Formula; Case; Functional; Remark; Result
SiO₂ (amorphous, Si-CH₃ coverage 4.1 nm⁻²); "C atom (in C2H4; bonded to 2 H and C, and to C of the surface) of reacted C2H4 (turned into C3H7 (with CH3 from the slab, on Si)), areal coverage of 0.69 per square nanometer"; r2SCAN ΔSCF on r2SCAN+rVV10 geometries; "not checked against measurements; one small patch, and a learned potential made the glass; other products may be lower"; "chemical shift ΔEb of the carbon 1s binding energy relative to carbon bonded to 2 hydrogen atoms and to carbon in C₂H₄ vapour -1.00 eV; C 1s BE shift due to initial-state effects (ref. C bound to 2 H and C in C₂H₄ vapour) -0.01 eV; C 1s final-state shift vs. C with 2 H and one C as nearest neighbors in C₂H₄ vapor -0.99 eV"
pristine ruthenium (0001) substrate; C atom (bonded to 3 H and C, and to Ru of the surface) of intact adsorbed acetylacetone (enol), areal coverage of 0.99 per square nanometer; r2SCAN ΔSCF on r2SCAN+rVV10 geometries; not checked against measurements; "core-level C 1s binding-energy shift (relative to C bonded to 3 H and C in gaseous Hacac, 1.50 Å from its heavy neighbour, after adding the adsorbate-free surface's work function) -0.82 eV; initial-state part of the C 1s shift (relative to C bonded to 3 H and C in gaseous Hacac, 1.50 Å from its heavy neighbour, after adding the adsorbate-free surface's work function) 2.14 eV; final-state (screening) part of the C 1s shift (relative to C bonded to 3 H and C in gaseous Hacac, 1.50 Å from its heavy neighbour, after adding the adsorbate-free surface's work function) -2.96 eV"
amorphous HfO₂ with a surface OH density of 6.7 nm⁻²; "C atom (in C4H10Al; bonded to 3 H and C; one of 2 alike) of the adsorbed product of the step O-H* + AlEt3 → O-AlEt2* + C2H6, areal coverage of 0.84 per square nanometer"; r2SCAN ΔSCF on r2SCAN+rVV10 geometries; "not checked against measurements; one small patch, and a learned potential made the glass; the product may have lower forms"; "ΔBE(C 1s) vs. C bonded to 3 H and C in AlEt3(g) -1.48 eV; initial-state part of the C 1s shift (relative to C bonded to 3 H and C in gaseous AlEt3) -0.68 eV; final-state (screening) part of the C 1s shift (relative to C bonded to 3 H and C in gaseous AlEt3) -0.80 eV"
amorphous Al2O3 with 7.2 OH per nm²; C atom (bonded to 2 H, C and S) of intact adsorbed EtSH, coverage 0.90 per nm²; r2SCAN ΔSCF on r2SCAN+rVV10 geometries; "not checked against measurements; one small patch, and a learned potential made the glass; the surface is metastable, as it has a lower form"; "core-level C 1s binding-energy shift (relative to C bonded to 2 H, C and S in gaseous EtSH) -0.27 eV; initial-state part of the C 1s shift (relative to C bonded to 2 H, C and S in gaseous EtSH) 0.72 eV; final-state (screening) part of the C 1s shift (relative to C bonded to 2 H, C and S in gaseous EtSH) -0.99 eV"
Si(100)-(2×1):F with F–Si–Si–F dimers; "C atom (in CH3AlCl; bonded to 3 H and Al) of reacted AlMe2Cl (split into CH3AlClF (with F from the slab, on F) and CH3 (on Si)), areal coverage of 0.85 per square nanometer"; r2SCAN ΔSCF on r2SCAN+rVV10 geometries; "not checked against measurements; other products may be lower"; "C 1s XPS chemical shift vs. gas-phase Al(CH3)2Cl (its C bonded to 3 H and Al) -0.14 eV; initial-state part of the C 1s shift (relative to C bonded to 3 H and Al in gaseous AlMe2Cl) 0.90 eV; final-state (screening) part of the C 1s shift (relative to C bonded to 3 H and Al in gaseous AlMe2Cl) -1.04 eV"
Mo(110)-(2×1) with 0.5 ML of O in threefold hollow sites; "C atom (bonded to 2 H, C and Ga; one of 3 alike) of intact adsorbed GaEt3, areal coverage of 0.89 per square nanometer"; PBEsol ΔSCF on r2SCAN+rVV10 geometries; "not checked against measurements; at best metastable, as a reacted form is lower"; core-level C 1s binding-energy shift (relative to C bonded to 2 H, C and Ga in gaseous GaEt3, after adding the adsorbate-free surface's work function) -1.36 eV
Ir(111), with a quarter layer of O in fcc hollows (2×2); "C atom (in C4F5; bonded to F and C, and to O of the surface) of reacted hexafluorobutadiene (split into F (on Ir) and C4F5 (on Ir and O)), coverage 0.98 per nm²"; r2SCAN ΔSCF on r2SCAN+rVV10 geometries; "not checked against measurements; other products may be lower"; "C 1s core-level shift relative to C bonded to 2 F and one C in gas-phase C₄F₆ after adding the work function of the adsorbate-free surface -2.57 eV; initial-state term of ΔEB(C 1s) relative to C bonded to 2 F and C in gaseous C₄F₆ (adsorbate-free work function φ added to the surface EB) 0.59 eV; ΔBE_final-state(C 1s) relative to C bonded to 2 F and C in C₄F₆(g) after adding Φ of the adsorbate-free surface -3.16 eV"
bare (001) surface of C54-TiSi₂; "C atom (in C2H6AlCl; bonded to 3 H and Al, and to Ti of the surface; one of 2 alike) of reacted AlMe2Cl (inserted into a surface bond), areal coverage of 0.64 per square nanometer"; RPBE ΔSCF on r2SCAN+rVV10 geometries; "not checked against measurements; the thin slab distorts; the surface is metastable, as it has a lower form; other products may be lower"; C 1s binding energy plus the adsorbate-free surface's work function, minus the 1s binding energy of C bonded to 3 H and Al in gaseous AlMe2Cl -2.20 eV
pristine tungsten (110) substrate; "C atom (in C6H18N3Ti; bonded to 3 H and N; one of 6 alike) of the adsorbed product of the step Ti(NMe2)4 → Ti(NMe2)3* + NMe2*, areal coverage of 0.88 per square nanometer"; r2SCAN ΔSCF on r2SCAN+rVV10 geometries; "not checked against measurements; the product may have lower forms"; "C 1s binding energy shift with respect to C bound to 3 H and one N in gas-phase TDMAT (work function of the adsorbate-free surface added) -0.69 eV; initial-state part of the C 1s shift (relative to C bonded to 3 H and N in gaseous Ti(NMe2)4, after adding the adsorbate-free surface's work function) 1.50 eV; final-state (screening) part of the C 1s shift (relative to C bonded to 3 H and N in gaseous Ti(NMe2)4, after adding the adsorbate-free surface's work function) -2.19 eV"
pristine copper (111) substrate; C atom (bonded to H and 2 C) of intact adsorbed acetylacetone (enol), areal coverage of 1.14 per square nanometer; r2SCAN ΔSCF on r2SCAN+rVV10 geometries; not checked against measurements; "core-level C 1s binding-energy shift (relative to C bonded to H and 2 C in gaseous Hacac, after adding the adsorbate-free surface's work function) -0.90 eV; initial-state part of the C 1s shift (relative to C bonded to H and 2 C in gaseous Hacac, after adding the adsorbate-free surface's work function) 1.34 eV; final-state (screening) part of the C 1s shift (relative to C bonded to H and 2 C in gaseous Hacac, after adding the adsorbate-free surface's work function) -2.24 eV"
Ge(100)-2×1 surface saturated with H–Ge–Ge–OH dimers, all oriented the same way within a row; "C atom (in C9H24HfN3; bonded to 3 H and N; one of 3 alike) of the adsorbed product of the step O-H* + Hf(NEtMe)4 → O-Hf(NEtMe)3* + HNEtMe, areal coverage of 0.78 per square nanometer"; PBEsol ΔSCF on r2SCAN+rVV10 geometries; "not checked against measurements; the product may have lower forms"; C 1s core-level shift relative to C bonded to 3 H and one N in gas-phase Hf(NEtMe)4 -0.30 eV
bare (0001) β-Si₃N₄; "C atom (bonded to 3 H and Si; one of 3 alike) of intact adsorbed SiMe3(NMe2), areal coverage of 0.67 per square nanometer"; HSE06 ΔSCF on r2SCAN+rVV10 geometries; "not checked against measurements; the surface is metastable, as it has a lower form; at best metastable, as a reacted form is lower"; XPS chemical shift of C 1s with respect to C bonded to 3 H and one Si in gaseous (dimethylamino)trimethylsilane 0.51 eV